Simulation summary

crystal & system & functional & remark & magnetic moment of the Co impurity [μB] \\
\hline
Co-decorated Σ9 [1-10] (221) symmetrical tilt GB in CsCl-type NiAl (Co on Ni sites) & 1.35 solute atoms per nm² & r2SCAN & a lower structure may exist; the solute's site lies off the boundary plane; the functionals differ on the solute's moment & 0.54 \\